| compound | space group | functional | result |
|---|---|---|---|
| MgLa2O4 | I4/mmm | r²SCAN | effective mass of electrons 0.56 m0 |
| Sr2ZrPbO6 | C2/m | SevenNet-0 (machine-learned potential) | modulus of rigidity (Hill average) 57.92 GPa; polycrystalline Young's modulus (Hill) 150.4 GPa; Poisson's ratio (Hill) 0.298; longitudinal sound velocity v_l (polycrystalline) 5.627 km s⁻¹; transverse sound velocity v_t of the polycrystalline aggregate 3.017 km s⁻¹; Debye temperature Θ_D from the average sound velocity 407.9 K |